Relaxed structures from a DFT study of the aqueous equilibrium [Ce(H2O)8]³⁺ + C2H4NO2⁻ ⇌ [Ce(C2H4NO2)(H2O)6]²⁺ + 2 H2O; ligand, in any protonation state: acetohydroxamate

They can include metastable forms and fragments. Learned potentials proposed many of the starting structures.

A dissolved species (2 C, 1 Ce, 18 H, 1 N and 9 O atoms, charge +2, doublet), relaxed in B3LYP-D4 in a continuum of water:
31
pbc="F F F"
Ce -0.534 -0.326 0.642
C 3.077 0.646 -2.39
C 1.844 1.043 -1.63
O 1.29 0.221 -0.835
N 1.377 2.266 -1.827
O 0.273 2.775 -1.23
H 2.847 -0.239 -3.004
H 3.449 1.45 -3.039
H 3.864 0.362 -1.674
O 1.369 -1.909 1.357
O -2.908 0.4 1.384
O -0.397 -0.185 3.238
O -1.648 1.034 -1.216
O -0.875 -2.037 -1.269
O -1.717 -2.436 1.645
O 0.151 2.038 1.26
H 1.862 2.889 -2.475
H 1.854 -2.352 0.642
H 1.167 -2.604 2.004
H -3.392 -0.167 2.004
H -3.527 0.583 0.659
H -0.56 0.684 3.636
H -0.979 -0.799 3.714
H -1.737 0.579 -2.067
H -0.942 1.751 -1.351
H -0.743 -2.97 -1.037
H -0.319 -1.885 -2.051
H -2.634 -2.57 1.355
H -1.269 -3.276 1.458
H -0.485 2.576 1.756
H 0.242 2.458 0.342

A dissolved species (2 C, 1 Ce, 16 H, 1 N and 8 O atoms, charge +2, doublet), relaxed in B3LYP-D4 in a continuum of water:
28
pbc="F F F"
Ce -0.911 -0.116 -0.354
C 2.648 2.634 1.216
C 2.065 1.285 0.91
O 0.876 1.192 0.462
N 2.823 0.224 1.119
O 2.445 -1.053 0.885
H 2.01 3.139 1.958
H 2.64 3.242 0.298
H 3.675 2.571 1.601
O -1.124 0.074 -2.892
O -2.796 -0.243 1.382
O -2.277 1.997 -0.789
O 1.151 -1.213 -1.374
O -2.041 -2.346 -0.934
O -0.028 -1.469 1.602
H -0.226 -2.417 1.638
H -3.712 -0.251 1.061
H 1.766 -1.217 -0.57
H -3.096 2.155 -0.293
H -1.628 -2.889 -1.624
H -0.632 -0.576 -3.42
H 3.77 0.352 1.481
H -2.743 -0.958 2.037
H 0.969 -1.383 1.449
H -2.473 2.247 -1.706
H -2.013 0.106 -3.28
H 1.073 -2.133 -1.67
H -2.21 -2.953 -0.195

A dissolved species (2 C, 1 Ce, 20 H, 1 N and 10 O atoms, charge +2, doublet), relaxed in B3LYP-D4 in a continuum of water:
34
pbc="F F F"
Ce -0.492 -0.527 -0.417
C 3.014 1.95 1.875
C 1.651 1.877 1.246
O 1.216 0.778 0.79
N 0.946 2.998 1.2
O -0.3 3.1 0.676
H 3.266 2.961 2.222
H 3.765 1.619 1.14
H 3.05 1.254 2.728
O -0.605 -0.801 -3.036
O -1.777 1.023 1.188
O -0.392 1.756 -1.535
O -2.081 -1.972 1.126
O 1.834 -0.98 -1.53
O -0.659 -3.039 -1.172
O 0.842 -1.924 1.366
O -2.955 -0.281 -1.277
H -3.232 -0.925 -1.947
H 1.213 -2.773 1.082
H -1.732 0.75 2.116
H 2.516 -1.361 -0.955
H -2.899 -1.518 1.383
H -0.359 2.391 -0.745
H -0.94 -3.622 -0.45
H -1.114 -1.576 -3.321
H 1.343 3.858 1.58
H -1.233 1.874 1.117
H -1.633 -2.18 1.962
H 1.604 -1.362 1.582
H -1.159 2.013 -2.069
H -1.002 -0.049 -3.504
H 1.793 -1.562 -2.305
H -3.641 -0.313 -0.591
H 0.154 -3.436 -1.523

A dissolved species (2 C, 1 Ce, 12 H, 1 N and 6 O atoms, charge +2, doublet), relaxed in B3LYP-D4 in a continuum of water:
22
pbc="F F F"
Ce 0.44 -0.394 0.866
C -1.895 1.929 -2.49
C -1.236 0.958 -1.563
O -0.619 1.33 -0.512
N -1.29 -0.334 -1.834
O -0.701 -1.217 -0.993
H -1.14 2.638 -2.863
H -2.375 1.426 -3.34
H -2.65 2.503 -1.93
O -1.424 -0.765 2.57
O 1.192 -2.746 1.576
O 1.426 1.736 1.851
O 2.525 -0.47 -0.603
H -2.124 -1.402 2.353
H 2.107 -3.023 1.407
H 3.401 -0.505 -0.185
H 1.569 2.507 1.278
H -1.767 -0.714 -2.653
H 2.206 1.687 2.427
H -1.179 -0.952 3.491
H 2.552 -1.123 -1.321
H 0.982 -3.068 2.468

A dissolved species (2 C, 1 Ce, 16 H, 1 N and 8 O atoms, charge +2, doublet), relaxed in B3LYP-D4 in a continuum of water:
28
pbc="F F F"
Ce -0.572 -0.268 -0.143
C 3.642 1.301 1.294
C 2.407 0.868 0.567
O 1.424 0.322 1.168
N 2.328 1.058 -0.738
O 1.221 0.679 -1.417
H 3.366 2.038 2.064
H 4.386 1.743 0.618
H 4.084 0.431 1.805
O -1.513 0.525 2.157
O -1.488 -0.076 -2.597
O 0.459 -2.355 -1.287
O -1.318 2.194 -0.385
O -0.554 -2.303 1.496
O -3.023 -1.21 -0.261
H -1.695 -0.931 -3.008
H -1.092 -2.186 2.296
H -0.075 -3.164 -1.324
H -2.2 2.425 -0.054
H -3.685 -0.702 -0.755
H -1.101 1.326 2.52
H 3.082 1.488 -1.274
H -2.468 0.688 2.202
H 0.765 -2.206 -2.196
H -0.858 0.346 -3.202
H -3.449 -1.437 0.581
H -1.269 2.579 -1.275
H -0.803 -3.173 1.145

A dissolved species (2 C, 1 Ce, 18 H, 1 N and 9 O atoms, charge +2, doublet), relaxed in B3LYP-D4 in a continuum of water:
31
pbc="F F F"
Ce -0.521 -0.288 -0.028
C 3.663 1.556 1.189
C 2.383 1.119 0.545
O 1.482 0.492 1.191
N 2.186 1.389 -0.733
O 1.044 1.006 -1.35
H 4.19 0.671 1.579
H 3.431 2.212 2.043
H 4.318 2.09 0.487
O -1.428 0.567 2.304
O -1.408 -0.024 -2.498
O 1.32 -1.922 -0.938
O -1.369 2.203 -0.187
O -0.196 -2.156 1.78
O -3.2 -0.327 0.026
O -1.572 -2.614 -0.847
H -1.456 -0.86 -2.989
H -0.471 -1.945 2.686
H 1.055 -2.825 -1.172
H -2.289 2.329 -0.467
H -1.358 -2.901 -1.749
H -3.567 0.115 0.809
H -0.805 0.438 3.037
H 2.874 1.89 -1.295
H -1.551 1.528 2.247
H 1.74 -1.561 -1.734
H -0.819 0.542 -3.022
H -2.535 -2.497 -0.839
H -3.616 0.114 -0.731
H -0.828 2.608 -0.884
H -0.699 -2.95 1.538

A dissolved species (2 C, 1 Ce, 14 H, 1 N and 7 O atoms, charge +2, doublet), relaxed in B3LYP-D4 in a continuum of water:
25
pbc="F F F"
Ce -0.071 0.122 0.774
C 0.983 -1.559 -3.504
C 0.478 -1.257 -2.127
O 0.913 -0.272 -1.446
N -0.45 -2.034 -1.596
O -0.92 -1.771 -0.354
H 0.49 -2.439 -3.94
H 0.809 -0.685 -4.149
H 2.069 -1.733 -3.458
O -1.426 1.832 -0.569
O 1.283 -1.242 2.467
O 2.034 1.623 0.697
O -0.421 1.982 2.577
O -2.269 -0.401 2.014
H 1.574 -0.794 3.278
H -2.664 0.269 2.595
H 0.059 2.817 2.456
H 2.027 2.497 1.119
H -1.119 2.023 -1.47
H -3.002 -0.744 1.478
H -1.571 2.698 -0.155
H -1.329 2.24 2.803
H -0.845 -2.837 -2.087
H 2.466 1.752 -0.163
H 0.904 -2.087 2.76

A dissolved species (2 C, 1 Ce, 12 H, 1 N and 6 O atoms, charge +2, doublet), relaxed in B3LYP-D4 in a continuum of water:
22
pbc="F F F"
Ce -0.963 0.744 -0.09
C 1.938 -2.757 1.128
C 0.816 -1.804 0.859
O 0.991 -0.7 0.248
N -0.403 -2.111 1.268
O -1.423 -1.253 1.026
H 2.712 -2.242 1.718
H 1.6 -3.651 1.668
H 2.39 -3.057 0.17
O -2.371 2.441 -1.44
O -0.362 1.946 2.081
O 0.983 2.171 -0.921
O -0.992 -0.344 -2.38
H -0.625 -2.976 1.762
H -2.557 2.246 -2.373
H -2.118 3.378 -1.418
H -0.36 2.917 2.103
H -0.775 1.665 2.913
H 0.997 2.356 -1.874
H 1.871 1.839 -0.711
H -1.013 0.223 -3.168
H -0.334 -1.033 -2.569

A dissolved species (2 C, 1 Ce, 18 H, 1 N and 9 O atoms, charge +2, doublet), relaxed in B3LYP-D4 in a continuum of water:
31
pbc="F F F"
Ce -0.526 -0.068 0.444
C 2.514 1.474 -2.867
C 1.687 0.714 -1.875
O 0.737 1.261 -1.231
N 1.955 -0.564 -1.671
O 1.219 -1.294 -0.799
H 2.983 2.333 -2.364
H 3.294 0.848 -3.322
H 1.855 1.865 -3.658
O -2.355 1.242 -0.902
O -2.943 -0.896 1.094
O -1.353 -1.613 -1.549
O -0.26 -2.498 1.397
O 1.724 0.364 1.693
O -0.955 0.021 3.072
O -0.635 2.405 1.281
H -0.271 -0.352 3.649
H 1.709 0.516 2.651
H -0.426 -1.918 -1.642
H -0.067 3.021 0.792
H -2.601 0.749 -1.701
H 0.537 -2.94 1.063
H -3.017 -1.849 1.261
H 2.702 -1.049 -2.169
H -0.179 -2.523 2.364
H -1.869 -2.397 -1.306
H -0.382 2.506 2.212
H -2.062 2.11 -1.223
H -1.776 -0.429 3.325
H 2.38 -0.338 1.554
H -3.62 -0.702 0.426

A dissolved species (2 C, 1 Ce, 16 H, 1 N and 8 O atoms, charge +2, doublet), relaxed in B3LYP-D4 in a continuum of water:
28
pbc="F F F"
Ce -0.376 -0.603 0.282
C 1.721 3.275 -1.489
C 1.148 2.147 -0.688
O 0.513 1.186 -1.226
N 1.31 2.15 0.625
O 0.808 1.139 1.372
H 2.231 4.015 -0.857
H 2.436 2.869 -2.222
H 0.911 3.769 -2.048
O -1.309 -3.066 0.473
O 0.869 -1.742 2.272
O 1.707 -1.777 -0.698
O -2.391 0.916 -0.294
O -2.035 -0.569 2.293
O -1.04 -1.328 -2.132
H -2.34 1.347 -1.162
H 2.5 -1.763 -0.137
H -0.819 -0.672 -2.812
H 1.123 -1.148 2.996
H -2.369 0.305 2.553
H -2.275 -3.145 0.415
H 1.811 2.89 1.117
H 1.998 -1.445 -1.562
H -0.627 -2.153 -2.434
H -0.968 -3.69 -0.188
H 0.41 -2.485 2.695
H -3.279 0.528 -0.25
H -1.67 -0.954 3.106

A dissolved species (2 C, 1 Ce, 20 H, 1 N and 10 O atoms, charge +2, doublet), relaxed in B3LYP-D4 in a continuum of water:
34
pbc="F F F"
Ce -0.617 -0.64 -0.403
C 3.083 1.83 1.657
C 1.685 1.757 1.111
O 1.252 0.676 0.611
N 0.95 2.857 1.178
O -0.328 2.951 0.735
H 3.331 2.822 2.058
H 3.793 1.574 0.855
H 3.193 1.077 2.454
O -0.933 -0.92 -2.993
O -1.696 0.844 1.394
O -0.584 1.655 -1.497
O -2.23 -2.168 1.023
O 1.753 -1.041 -1.491
O -0.407 -3.148 -1.087
O 0.668 -1.85 1.566
O -3.099 -0.291 -1.095
H -3.199 -0.082 -2.037
H 1.035 -2.725 1.363
H -1.52 0.564 2.304
H 2.274 -0.37 -1.017
H -3.117 -1.795 1.144
H -0.485 2.269 -0.695
H -0.784 -3.757 -0.432
H -0.614 -1.772 -3.33
H 1.346 3.704 1.589
H -1.19 1.712 1.261
H -1.889 -2.31 1.92
H 1.434 -1.258 1.66
H -1.384 1.936 -1.966
H -0.481 -0.248 -3.528
H 1.816 -0.805 -2.429
H -3.549 0.426 -0.621
H 0.491 -3.473 -1.257

A dissolved species (2 C, 1 Ce, 14 H, 1 N and 7 O atoms, charge +2, doublet), relaxed in B3LYP-D4 in a continuum of water:
25
pbc="F F F"
Ce 0.184 0.51 0.474
C -1.416 -2.894 -2.39
C -0.855 -1.676 -1.722
O -0.807 -1.559 -0.456
N -0.394 -0.689 -2.47
O 0.113 0.423 -1.884
H -0.844 -3.777 -2.065
H -2.459 -3.031 -2.067
H -1.38 -2.818 -3.485
O 2.694 0.188 0.195
O 1.229 1.658 2.583
O -2.178 1.264 1.109
O 0.416 2.984 -0.172
O 0.078 -1.206 2.389
H 3.09 0.271 -0.687
H 1.114 3.506 0.255
H 1.676 2.508 2.442
H -2.282 2.097 1.597
H 0.015 -2.147 2.157
H -0.403 -0.717 -3.49
H 3.302 0.64 0.802
H 0.738 -1.155 3.098
H 0.476 3.195 -1.118
H 0.637 1.805 3.338
H -2.743 0.621 1.567

A dissolved species (2 C, 1 Ce, 18 H, 1 N and 9 O atoms, charge +2, doublet), relaxed in B3LYP-D4 in a continuum of water:
31
pbc="F F F"
Ce -0.482 0.542 0.64
C 1.222 -1.626 -3.299
C 1.277 -1.316 -1.831
O 0.421 -0.535 -1.311
N 2.24 -1.886 -1.125
O 2.428 -1.717 0.205
H 2.019 -2.313 -3.615
H 0.243 -2.073 -3.534
H 1.306 -0.686 -3.866
O -0.197 2.429 2.399
O 2.032 0.746 0.953
O -2.571 1.983 0.118
O 0.283 2.575 -0.79
O 0.231 -1.719 1.585
O -2.361 -1.009 -0.266
O -2.046 -0.002 2.66
H 2.901 -2.508 -1.593
H 2.33 -0.178 0.663
H 0.273 3.221 2.091
H -1.008 2.761 2.819
H 2.351 0.866 1.861
H -3.127 1.68 -0.618
H -2.425 2.929 -0.041
H -0.241 2.744 -1.589
H 1.201 2.507 -1.097
H 1.076 -1.876 1.048
H -0.364 -2.457 1.386
H -2.044 -1.791 -0.743
H -2.986 -1.346 0.396
H -2.285 0.739 3.239
H -1.697 -0.686 3.255

A dissolved species (2 C, 1 Ce, 20 H, 1 N and 10 O atoms, charge +2, doublet), relaxed in B3LYP-D4 in a continuum of water:
34
pbc="F F F"
Ce 0.774 -0.104 -0.456
C -3.112 1.622 1.925
C -2.275 0.472 1.441
O -1.147 0.686 0.903
N -2.769 -0.746 1.604
O -2.147 -1.888 1.222
H -2.535 2.197 2.666
H -4.059 1.296 2.377
H -3.326 2.288 1.075
O -0.559 1.699 -1.811
O -1.214 -1.54 -1.17
O 0.881 -0.543 -3.076
O 2.229 -2.198 -1.006
O 0.448 -1.848 1.415
O 1.097 2.242 0.734
O 2.857 -0.051 1.146
O 2.777 1.136 -1.606
H 0.183 2.313 1.066
H -3.683 -0.862 2.043
H -0.935 1.423 -2.662
H -1.321 1.957 -1.268
H -1.002 -2.387 -1.59
H -1.67 -1.755 -0.29
H 0.002 -0.611 -3.481
H 1.309 -1.392 -3.273
H 2.374 -2.745 -0.217
H 3.115 -2.014 -1.355
H -0.56 -1.881 1.484
H 0.767 -1.547 2.278
H 1.209 2.989 0.126
H 2.799 0.736 1.712
H 2.964 -0.798 1.756
H 2.893 0.858 -2.528
H 3.638 0.997 -1.182

A dissolved species (2 C, 1 Ce, 12 H, 1 N and 6 O atoms, charge +2, doublet), relaxed in B3LYP-D4 in a continuum of water:
22
pbc="F F F"
Ce 0.633 -0.459 0.798
C -1.649 1.138 -2.991
C -0.738 0.836 -1.843
O -0.87 -0.207 -1.125
N 0.237 1.679 -1.554
O 1.06 1.414 -0.51
H -1.606 0.307 -3.713
H -2.682 1.207 -2.618
H -1.379 2.075 -3.496
O 1.711 0.608 2.862
O 2.812 -1.648 0.189
O -0.513 -2.737 0.605
O -1.426 0.541 1.937
H 1.744 0.091 3.684
H -1.573 0.366 2.881
H 3.058 -2.461 0.659
H -0.609 -3.287 1.399
H 0.411 2.536 -2.08
H -2.285 0.402 1.508
H -1.376 -2.769 0.16
H 3.629 -1.127 0.123
H 1.413 1.494 3.126

A dissolved species (2 C, 1 Ce, 18 H, 1 N and 9 O atoms, charge +2, doublet), relaxed in B3LYP-D4 in a continuum of water:
31
pbc="F F F"
Ce -0.953 -0.427 0.184
C 4.114 1.782 -0.703
C 2.693 1.32 -0.537
O 1.757 1.827 -1.225
N 2.482 0.363 0.359
O 1.279 -0.166 0.649
H 4.418 1.63 -1.75
H 4.163 2.862 -0.493
H 4.812 1.252 -0.041
O -0.471 -2.657 -1.04
O -0.485 -2.111 2.152
O -3.054 -1.921 0.742
O -0.121 0.13 -2.209
O -2.092 0.675 2.235
O -0.607 2.137 0.067
O -3.011 0.324 -1.22
H 0.643 0.723 -1.997
H 0.259 2.179 -0.412
H -2.823 0.993 -1.897
H -2.871 -2.835 1.012
H 0.344 -1.905 2.614
H 0.391 -2.709 -1.484
H -1.606 1.382 2.689
H 3.264 -0.014 0.895
H -1.159 -2.154 2.848
H -3.781 0.661 -0.733
H -2.398 0.079 2.937
H -1.24 2.634 -0.473
H 0.251 -0.615 -2.705
H -3.684 -1.997 0.007
H -0.512 -3.443 -0.472

A dissolved species (2 C, 1 Ce, 20 H, 1 N and 10 O atoms, charge +2, doublet), relaxed in B3LYP-D4 in a continuum of water:
34
pbc="F F F"
Ce -0.505 -0.533 -0.424
C 3.012 1.934 1.862
C 1.646 1.865 1.238
O 1.211 0.769 0.775
N 0.94 2.986 1.203
O -0.308 3.09 0.684
H 3.264 2.943 2.218
H 3.76 1.613 1.12
H 3.054 1.23 2.707
O -0.629 -0.813 -3.037
O -1.778 1.008 1.196
O -0.409 1.754 -1.533
O -2.091 -1.979 1.119
O 1.844 -0.946 -1.516
O -0.654 -3.041 -1.191
O 0.825 -1.934 1.362
O -2.97 -0.276 -1.274
H -3.255 -0.934 -1.928
H 1.208 -2.774 1.065
H -1.72 0.731 2.123
H 2.545 -1.154 -0.878
H -2.886 -1.507 1.411
H -0.372 2.386 -0.74
H -0.802 -3.668 -0.466
H -1.205 -1.538 -3.327
H 1.338 3.843 1.587
H -1.237 1.861 1.124
H -1.62 -2.211 1.935
H 1.581 -1.365 1.583
H -1.178 2.013 -2.062
H -0.959 -0.026 -3.5
H 1.883 -1.651 -2.181
H -3.648 -0.294 -0.58
H 0.114 -3.384 -1.674

A dissolved species (2 C, 1 Ce, 20 H, 1 N and 10 O atoms, charge +2, doublet), relaxed in B3LYP-D4 in a continuum of water:
34
pbc="F F F"
Ce -0.488 -0.527 -0.415
C 3.01 1.951 1.887
C 1.656 1.882 1.239
O 1.229 0.786 0.767
N 0.95 3.003 1.193
O -0.289 3.108 0.654
H 3.255 2.96 2.248
H 3.772 1.63 1.16
H 3.036 1.247 2.733
O -0.599 -0.837 -3.035
O -1.765 1.036 1.183
O -0.384 1.748 -1.549
O -2.074 -1.958 1.144
O 1.827 -1.001 -1.534
O -0.677 -3.041 -1.14
O 0.855 -1.915 1.364
O -2.95 -0.286 -1.281
H -3.234 -0.954 -1.925
H 1.221 -2.765 1.072
H -1.713 0.771 2.113
H 2.492 -1.421 -0.966
H -2.924 -1.533 1.341
H -0.346 2.388 -0.763
H -0.947 -3.619 -0.41
H -1.164 -1.574 -3.315
H 1.342 3.86 1.586
H -1.224 1.888 1.102
H -1.663 -2.116 2.009
H 1.623 -1.356 1.571
H -1.15 2.003 -2.084
H -0.931 -0.065 -3.52
H 1.765 -1.563 -2.323
H -3.636 -0.286 -0.594
H 0.122 -3.448 -1.512

A dissolved species with 12 outer waters (2 C, 1 Ce, 42 H, 1 N and 21 O atoms, charge +2, doublet), relaxed in B3LYP-D4 in a continuum of water:
67
pbc="F F F"
Ce 0.23 0.562 -0.464
C 3.497 1.12 -3.855
C 2.668 0.687 -2.686
O 1.785 1.442 -2.173
N 2.87 -0.516 -2.18
O 2.128 -0.932 -1.115
H 4.057 2.027 -3.581
H 4.201 0.339 -4.174
H 2.829 1.376 -4.692
O -0.895 2.456 -1.836
O -2.382 0.264 -0.118
O -0.665 -1.047 -2.333
O -0.08 -1.429 1.158
O 1.982 1.075 1.271
O -0.471 -0.256 3.598
O -0.749 2.384 1.213
H 0.133 0.511 3.747
H 1.754 1.34 2.193
H -0.089 -1.84 -2.412
H -1.595 2.705 0.815
H -1.01 2.069 -2.74
H 0.659 -2.074 1.269
H -2.822 -0.426 -0.665
H 3.498 -1.218 -2.591
H -0.214 -1.038 2.06
H -1.569 -1.405 -2.157
H -1.026 1.861 1.983
H -1.783 2.678 -1.514
H -0.386 -0.818 4.383
H 2.631 0.332 1.349
H -2.852 1.107 -0.274
O 1.895 -3.294 1.622
H 2.054 -3.927 0.903
H 1.699 -3.84 2.399
O -3.089 -1.952 -1.5
H -3.875 -2.313 -1.935
H -2.854 -2.558 -0.748
O 1.267 1.843 3.814
H 1.005 2.783 3.639
H 1.953 1.869 4.497
O -0.903 1.029 -4.159
H -1.721 0.924 -4.667
H -0.814 0.197 -3.637
O 1.174 -3.175 -2.095
H 1.541 -2.41 -1.564
H 0.841 -3.814 -1.447
O 3.813 -3.129 -3.152
H 4.441 -3.633 -2.613
H 2.928 -3.383 -2.812
O 0.479 4.262 2.855
H -0.2 4.754 3.342
H -0.014 3.748 2.175
O -4.259 2.454 2.564
H -5.213 2.299 2.634
H -3.839 1.557 2.656
O -3.211 2.941 0.132
H -3.712 2.846 0.986
H -3.514 3.769 -0.27
O 3.625 -1.106 1.082
H 3.202 -1.866 1.525
H 3.158 -1.095 0.203
O -2.094 -3.264 0.629
H -2.685 -3.294 1.396
H -1.408 -2.592 0.861
O -3.035 0.032 2.57
H -2.805 0.021 1.613
H -2.165 -0.017 3.024

A dissolved species with 12 outer waters (2 C, 1 Ce, 42 H, 1 N and 21 O atoms, charge +2, doublet), relaxed in B3LYP-D4 in a continuum of water:
67
pbc="F F F"
Ce -0.267 -0.21 0.193
C 2.705 1.821 -2.977
C 1.934 0.904 -2.079
O 0.97 1.327 -1.362
N 2.262 -0.371 -2.037
O 1.559 -1.221 -1.244
H 3.147 2.628 -2.373
H 3.5 1.295 -3.522
H 2.012 2.282 -3.698
O -2.004 1.11 -1.359
O -2.645 -1.249 0.684
O -0.933 -1.814 -1.902
O 0.137 -2.714 0.985
O 1.968 0.364 1.356
O -0.558 -0.261 2.856
O -0.868 2.163 1.152
H -0.079 -1.025 3.251
H 1.817 0.982 2.099
H 0.04 -1.939 -1.979
H -0.754 2.844 0.447
H -2.018 0.75 -2.28
H 0.983 -3.062 0.621
H -2.728 -2.148 0.307
H 3.019 -0.789 -2.603
H 0.271 -2.745 1.96
H -1.312 -2.646 -1.546
H -0.251 2.386 1.884
H -1.688 2.037 -1.439
H -1.501 -0.349 3.142
H 2.466 -0.4 1.734
H -3.38 -0.696 0.323
O -1.914 -0.141 -3.787
H -2.777 -0.404 -4.142
H -1.608 -0.907 -3.244
O -3.242 -0.485 3.318
H -3.21 -0.959 2.46
H -3.421 0.444 3.047
O -3.437 2.034 2.161
H -3.719 2.883 2.53
H -2.517 2.171 1.825
O 2.684 -3.182 0.014
H 3.051 -3.885 -0.541
H 2.394 -2.435 -0.595
O 3.254 -1.887 2.315
H 4.178 -1.864 2.604
H 3.226 -2.448 1.5
O 0.816 2.004 3.308
H 0.92 2.407 4.183
H 0.264 1.192 3.423
O -0.593 3.487 -1.191
H 0.165 2.9 -1.421
H -0.447 4.359 -1.622
O 4.302 -1.732 -3.542
H 4.999 -2.095 -2.973
H 3.933 -2.507 -3.994
O 0.925 -2.433 3.604
H 1.864 -2.307 3.326
H 0.928 -3.031 4.366
O -4.403 0.698 -0.115
H -4.25 1.213 0.707
H -3.638 0.96 -0.679
O -2.009 -3.771 -0.299
H -1.219 -3.642 0.279
H -2.221 -4.716 -0.287
O -0.19 5.921 -2.441
H -0.997 6.274 -2.849
H 0.108 6.627 -1.845

A dissolved species with 12 outer waters (2 C, 1 Ce, 40 H, 1 N and 20 O atoms, charge +2, doublet), relaxed in B3LYP-D4 in a continuum of water:
64
pbc="F F F"
Ce 0.256 -0.881 0.658
C 3.732 1.688 2.584
C 2.817 0.88 1.715
O 1.825 0.245 2.197
N 3.053 0.83 0.418
O 2.237 0.078 -0.37
H 3.142 2.454 3.11
H 4.53 2.174 2.007
H 4.181 1.029 3.343
O -1.047 -0.402 2.809
O -0.417 -0.739 -1.858
O 1.36 -2.975 -0.436
O -0.695 1.49 0.306
O 0.728 -2.772 2.432
O -2.017 -2.261 0.438
H -0.479 -1.643 -2.262
H 0.196 -2.527 3.206
H 0.767 -3.725 -0.207
H -1.681 1.482 0.38
H -2.51 -2.366 -0.411
H -0.845 0.4 3.352
H 3.835 1.322 -0.05
H -2.023 -0.444 2.703
H 1.367 -2.926 -1.403
H 0.274 -0.249 -2.354
H -2.67 -1.861 1.057
H -0.518 1.884 -0.589
H 0.304 -3.579 2.064
O -2.973 0.165 -2.22
H -3.085 0.66 -3.045
H -2.007 -0.048 -2.154
O -0.554 -4.549 0.76
H -1.268 -3.875 0.666
H -0.979 -5.419 0.765
O -3.438 1.292 0.208
H -3.984 2.092 0.175
H -3.391 0.949 -0.721
O 3.241 3.19 -2.888
H 2.674 2.387 -2.953
H 3.561 3.348 -3.789
O -0.281 2.619 -2.135
H -1.092 2.478 -2.647
H 0.387 2.038 -2.557
O 5.052 2.273 -1.034
H 4.481 2.626 -1.76
H 5.704 1.709 -1.479
O -3.404 -2.507 -1.927
H -4.302 -2.869 -1.957
H -3.471 -1.547 -2.147
O 1.752 0.821 -2.803
H 2.221 0.265 -3.443
H 2.066 0.545 -1.883
O -0.92 -3.221 -2.868
H -1.866 -3.132 -2.61
H -0.575 -3.923 -2.295
O -3.649 -0.714 2.016
H -3.757 0.047 1.393
H -4.504 -0.855 2.448
O -0.355 1.796 4.267
H -0.112 2.43 3.545
H -1.091 2.215 4.737
O 0.355 3.29 2.098
H -0.105 4.134 1.977
H -0.033 2.684 1.42

A dissolved species with 12 outer waters (2 C, 1 Ce, 40 H, 1 N and 20 O atoms, charge +2, doublet), relaxed in B3LYP-D4 in a continuum of water:
64
pbc="F F F"
Ce 0.57 0.101 0.347
C 5.022 1.478 1.237
C 3.687 1.145 0.645
O 2.705 0.788 1.365
N 3.539 1.226 -0.667
O 2.344 0.938 -1.24
H 4.897 2.299 1.96
H 5.754 1.772 0.473
H 5.399 0.601 1.786
O -0.166 1.129 2.656
O -0.51 0.368 -2.019
O 1.951 -1.907 -0.424
O -0.039 2.615 0.027
O 0.775 -1.773 2.113
O -1.808 -0.945 0.425
H -0.387 -0.434 -2.596
H 0.279 -1.689 2.955
H 1.583 -2.797 -0.237
H -1.024 2.753 0.114
H -2.445 -0.412 -0.106
H 0.322 1.981 2.744
H 4.297 1.513 -1.286
H -1.123 1.38 2.672
H 2.207 -1.868 -1.374
H -0.096 1.13 -2.477
H -2.227 -1.089 1.309
H 0.202 2.887 -0.884
H 0.608 -2.672 1.757
O -3.105 0.683 -1.369
H -2.216 0.612 -1.801
H -3.761 0.421 -2.032
O 0.916 2.666 -2.581
H 1.307 3.173 -3.306
H 1.645 2.121 -2.167
O -2.705 2.848 0.295
H -2.986 2.155 -0.344
H -2.85 2.436 1.176
O -0.613 -0.971 4.342
H -0.366 -0.995 5.278
H -0.349 -0.088 3.994
O 0.52 -4.05 0.533
H -0.247 -3.935 -0.079
H 0.685 -5.002 0.605
O -2.923 -1.135 2.907
H -2.19 -1.219 3.562
H -3.608 -1.768 3.169
O -0.218 -1.934 -3.351
H -0.796 -1.985 -4.148
H -0.657 -2.468 -2.648
O -2.876 1.593 2.756
H -3.098 0.636 2.85
H -3.219 2.029 3.55
O -1.419 -3.165 -1.152
H -1.645 -2.392 -0.576
H -2.254 -3.632 -1.305
O 2.489 -1.164 -3.013
H 1.566 -1.374 -3.264
H 2.436 -0.323 -2.494
O 1.145 3.54 2.332
H 0.695 4.329 2.668
H 0.776 3.397 1.429
O -1.775 -2.012 -5.636
H -1.98 -1.118 -5.953
H -2.642 -2.425 -5.5
